1. rhodplumsite (Rh3Pb2S2): LDA electronic DOS in a window of about ±0.2 eV centered on the Fermi energy 0.524 states/eV per atom
2. Ru2Cl5Br (space group Amm2), +3% biaxial strain in the (001) plane: r2SCAN+rVV10 electronic DOS in a window of about ±0.2 eV centered on the Fermi energy 0.778 states/eV per atom
3. ZrNbSi2 (space group #25), at the lattice parameters of TiNbSi2: PW91 electronic DOS in a window of about ±0.2 eV centered on the Fermi energy 0.517 states/eV per atom, average band velocity magnitude at EF 5.444 10⁵ m/s
4. Fe3Ni (space group #221), at the lattice parameters of Fe3Pd: WC electronic DOS in a window of about ±0.2 eV centered on the Fermi energy 1.281 states/eV per atom, average band velocity magnitude at EF 2.698 10⁵ m/s, electron spin polarization in an energy window around EF -73.36 %, highest spin moment of any atom 2.739 Bohr magnetons
5. WReO6 (space group #123): PBE electronic DOS in a window of about ±0.2 eV centered on the Fermi energy 0.165 states/eV per atom
6. Ge3SiC2 (space group #156), P = 2 GPa: LDA electronic DOS in a window of about ±0.2 eV centered on the Fermi energy 0.292 states/eV per atom
7. CdRhPtBi (space group #216): RPBE electronic DOS in a window of about ±0.2 eV centered on the Fermi energy 0.888 states/eV per atom, average band velocity magnitude at EF 3.517 10⁵ m/s
8. AlB2-type TaB2, (0001)-plane biaxial strain: +1.5%: PBE electronic DOS in a window of about ±0.2 eV centered on the Fermi energy 0.339 states/eV per atom, average band velocity magnitude at EF 8.500 10⁵ m/s, E(ε) − E(0) 6.422 meV per atom, direction-averaged in-plane stress σip (positive for tension) 7.728 GPa
9. ZrSnTe4, 2D sheet, uniaxial ε = +2.4% along the shortest lattice translation: PBE electronic DOS in a window of about ±0.2 eV centered on the Fermi energy 0.324 states/eV per atom, E(ε) − E(0) 3.538 meV per atom, uniaxial stress (tension positive) 0.942 N/m
10. Sc3RuIr2P3 (space group #38), (010)-plane biaxial strain: -2%: PBEsol electronic DOS in a window of about ±0.2 eV centered on the Fermi energy 0.518 states/eV per atom, E(ε) − E(0) 14.88 meV per atom, direction-averaged in-plane stress σip (positive for tension) -8.135 GPa
11. Co3Pt2Cu3 (space group #99), (001)-plane biaxial strain: -3%: PBEsol electronic DOS in a window of about ±0.2 eV centered on the Fermi energy 0.871 states/eV per atom, electron spin polarization in an energy window around EF -51.42 %, highest spin moment of any atom 1.674 Bohr magnetons, E(ε) − E(0) 17.43 meV per atom, direction-averaged in-plane stress σip (positive for tension) -8.394 GPa
12. ZrMoH (space group #38): PBEsol electronic DOS in a window of about ±0.2 eV centered on the Fermi energy 0.601 states/eV per atom, average band velocity magnitude at EF 5.079 10⁵ m/s
13. ScFeBC (space group #99): LDA electronic DOS in a window of about ±0.2 eV centered on the Fermi energy 0.673 states/eV per atom, electron spin polarization in an energy window around EF -49.64 %, highest spin moment of any atom 1.348 Bohr magnetons
14. HfWSi4 (space group #12): r2SCAN electronic DOS in a window of about ±0.2 eV centered on the Fermi energy 0.267 states/eV per atom
15. Fe3Co2Mn (space group #123), (001)-plane biaxial strain: -3%: LAK electronic DOS in a window of about ±0.2 eV centered on the Fermi energy 0.360 states/eV per atom, electron spin polarization in an energy window around EF -16.81 %, highest spin moment of any atom 3.034 Bohr magnetons
16. HfZrNbS6 (space group #156): r2SCAN electronic DOS in a window of about ±0.2 eV centered on the Fermi energy 0.275 states/eV per atom
17. YNbCS (space group #160), P = 3 GPa: r2SCAN electronic DOS in a window of about ±0.2 eV centered on the Fermi energy 0.245 states/eV per atom, average band velocity magnitude at EF 3.311 10⁵ m/s
18. PdInSi (space group #107), at the lattice parameters of AuInSi: r2SCAN electronic DOS in a window of about ±0.2 eV centered on the Fermi energy 0.454 states/eV per atom, average band velocity magnitude at EF 8.832 10⁵ m/s
19. TiWGe2Si2 (space group Amm2): PBE electronic DOS in a window of about ±0.2 eV centered on the Fermi energy 0.393 states/eV per atom
20. FeB-type TiSi, P = 5 GPa: LDA electronic DOS in a window of about ±0.2 eV centered on the Fermi energy 0.280 states/eV per atom
21. TiVC2 (space group R-3m): LAK electronic DOS in a window of about ±0.2 eV centered on the Fermi energy 0.412 states/eV per atom, average band velocity magnitude at EF 4.281 10⁵ m/s
22. 1T-TiSSe: r2SCAN+D3(BJ) electronic DOS in a window of about ±0.2 eV centered on the Fermi energy 0.168 states/eV per atom, average band velocity magnitude at EF 2.828 10⁵ m/s, Hill shear modulus 28.25 GPa, VRH-averaged elastic modulus E 68.85 GPa, C11 135.3 GPa, C12 29.55 GPa
23. V2SSe3 (space group #156), (0001)-plane biaxial strain: +1%: r2SCAN+rVV10 electronic DOS in a window of about ±0.2 eV centered on the Fermi energy 0.154 states/eV per atom, electron spin polarization in an energy window around EF -27.45 %, highest spin moment of any atom 1.082 Bohr magnetons
24. MnP-type NiSi (space group Pnma): r2SCAN electronic DOS in a window of about ±0.2 eV centered on the Fermi energy 0.242 states/eV per atom
25. SnSi3C2Ge2 (space group #35), P = 2.5 GPa: r2SCAN electronic DOS in a window of about ±0.2 eV centered on the Fermi energy 0.192 states/eV per atom
26. Li2MnCoAs2 (space group #115), (001) biaxial strain, ε∥ = +2.4%, ε⊥ = 0: PBE (remark: doubtful) electronic DOS in a window of about ±0.2 eV centered on the Fermi energy 0.550 states/eV per atom, electron spin polarization in an energy window around EF 9.16 %, highest spin moment of any atom 2.589 Bohr magnetons, E(ε) − E(0) 7.060 meV per atom, direction-averaged in-plane stress σip (positive for tension) 3.063 GPa
27. RuNiAl2 (space group #123), -1.5% uniaxial deformation along [100]: PBEsol electronic DOS in a window of about ±0.2 eV centered on the Fermi energy 0.350 states/eV per atom, average band velocity magnitude at EF 5.309 10⁵ m/s, E(ε) − E(0) 1.859 meV per atom, applied uniaxial stress (σ > 0 for tension) -3.413 GPa
28. PdF2 (space group #136), at the lattice parameters of CoF2: PBEsol electronic DOS in a window of about ±0.2 eV centered on the Fermi energy 0.663 states/eV per atom
29. Ag2Ta2P3Cl3 (space group #38): PBE electronic DOS in a window of about ±0.2 eV centered on the Fermi energy 0.493 states/eV per atom
30. W3Mn3Pt2 (space group #187), (11-20)-plane biaxial strain: +1.5%: LDA electronic DOS in a window of about ±0.2 eV centered on the Fermi energy 0.957 states/eV per atom
31. TaVC (space group #156): PBEsol electronic DOS in a window of about ±0.2 eV centered on the Fermi energy 0.391 states/eV per atom, average band velocity magnitude at EF 2.572 10⁵ m/s
32. Ti3C2F (space group #115): r2SCAN electronic DOS in a window of about ±0.2 eV centered on the Fermi energy 0.748 states/eV per atom